Task: estimate the DFT (PBEsol) result for tetragonal GaPaTe (I4/mmm, tetragonal).
Answer: mean atomic volume 24.0 Å³ per atom